DFT results

crystal	space group	system	functional	result
MgCd2SnO4	Imm2	-	BEEF-vdW	calculated electronic band gap 0.48 eV
Ag2LiSbS4	I-42m	-	PET-OMAD-S+D3(BJ) (machine-learned potential)	enthalpy of formation -0.39 eV/atom
Sc5SbS4Te5	P3m1	-	HSE06+D3(BJ)	calculated min. direct gap 0.967 eV
SrCaRuH6	F-43m	-	SCAN	calculated min. direct gap 2.933 eV
Hg3Zn3SSe5	P3m1	fixed Hg3Cd3SSe5 cell	PBEsol	C44 17.71 GPa; VRH Poisson's ratio 0.252; polycrystalline longitudinal elastic wave velocity vl 3.111 km/s; vt (polycrystal) 1.790 km/s; ΘD (elastic) 194.8 K
Mg2ScTaO6	R3	-	PBEsol	K0 170 GPa
SbInO3	Pnma	-	r²SCAN	a-axis length 6.159 Å; unit-cell parameter b 8.001 Å; c-axis lattice parameter 5.470 Å; crystal density 7.013 g cm⁻³; mean distance to the closest neighbouring atom 2.059 Å
Fe12Si5	R32	-	r²SCAN	net spin moment 1.64 Bohr magnetons per atom